HSE06 gives Cl on O's site in GaVO4 [Cmcm] (site 8f at 0 0.24 0.03) a (+/0) donor level above the valence band of 2.48 eV and a (+/0) donor level below the conduction band of 2.28 eV. r2SCAN with HSE06 band edges gives Si on Sb's site in Rb2SbB3O8 [P21/c] (remark: further charges may be stable) a (0/-) acceptor level above the valence band of 2.64 eV and a (0/-) acceptor level below the conduction band of 3.03 eV. r2SCAN with HSE06 band edges gives the F_{O} defect in γ-BiB3O6 (4e Wyckoff site, (x, y, z) = (0.23, 0.58, 0.94)) a (+/0) donor level above the valence band of 3.64 eV and a (+/0) donor level below the conduction band of 1.29 eV. r2SCAN with HSE06 band edges gives the Va_{Sr} defect in Ba2SrO3 [Immm] (remark: further charges may be stable) a (-/2-) double acceptor level above the valence band of 0.88 eV and a (-/2-) double acceptor level below the conduction band of 2.67 eV. HSE06 predicts that the N_{i} defect in CaMg2N2 [P-3m1] has a (+/0) donor level above the valence band of 1.45 eV, a (+/0) donor level below the conduction band of 1.81 eV, a (0/-) acceptor level above the valence band of 1.87 eV, a (0/-) acceptor level below the conduction band of 1.39 eV, a (-/3-) transition level above the valence band of 3.22 eV and a (-/3-) transition level below the conduction band of 0.04 eV. r2SCAN with HSE06 band edges gives the N_{Al} defect in Ca3AlN3 [P2_1/c] a (-/2-) double acceptor level above the valence band of 1.77 eV, a (-/2-) double acceptor level below the conduction band of 1.87 eV, a (2-/3-) triple acceptor level above the valence band of 2.60 eV, a (2-/3-) triple acceptor level below the conduction band of 1.04 eV, a (3-/4-) transition level above the valence band of 2.79 eV and a (3-/4-) transition level below the conduction band of 0.85 eV. HSE06 gives the Va_{O} defect in TeO3 [R-3c] a (2+/+) double donor level above the valence band of 1.90 eV, a (2+/+) double donor level below the conduction band of 1.03 eV, a (+/0) donor level above the valence band of 2.12 eV, a (+/0) donor level below the conduction band of 0.81 eV, a (0/-) acceptor level above the valence band of 2.36 eV and a (0/-) acceptor level below the conduction band of 0.57 eV. r2SCAN gives Zn on Ga's site next to interstitial H in zinc-blende GaP [F-43m] a (0/2-) transition level above the valence band of 1.67 eV.